DFT results

Calculations on LaPd5Ga7 (Imm2) with r2SCAN yield a V/N of 16.8 Å3/atom. Calculations on Bi3K3NpSe8 (R-3m) with r2SCAN+rVV10 yield a V/N of 31.7 Å3/atom. With r2SCAN, we obtain for Al2Hf9In (P4/mmm) a V/N of 20.6 Å3/atom. Calculations on Ba2O18Ru4Ti3 (P2_1/c) with r2SCAN yield a V/N of 12.0 Å3/atom. With r2SCAN, we obtain for Ni3PdN (Pm-3m) a V/N of 10.7 Å3/atom. With r2SCAN, we obtain for Ir3La2MgSi4 (P-4m2) a V/N of 18.4 Å3/atom. With r2SCAN+U, we obtain for NaO8U3 (P-62m) a V/N of 14.5 Å3/atom. With r2SCAN, we obtain for Al3CuPd2Zr3 (P-62m) a V/N of 17.3 Å3/atom. Calculations on AlCuPt2 (I4/mmm) with r2SCAN yield a V/N of 13.8 Å3/atom. Calculations on CaIn2La3 (Pmma) with r2SCAN yield a V/N of 32.7 Å3/atom. With r2SCAN, we obtain for Au2Zn (Immm) a V/N of 16.3 Å3/atom. With r2SCAN+U, we obtain for C6FeKLi3O12 (C2/c) a V/N of 12.2 Å3/atom. Calculations on C3La2Mn2 (C2/m) with r2SCAN yield a V/N of 15.1 Å3/atom. Calculations on BiAtCl4 (C2/c) with r2SCAN+rVV10 yield a V/N of 39.3 Å3/atom. Calculations on Ba5Ca2Sr2 (P-3m1) with r2SCAN yield a V/N of 57.0 Å3/atom. With r2SCAN, we obtain for IrZn2 (Cmcm) a V/N of 13.6 Å3/atom.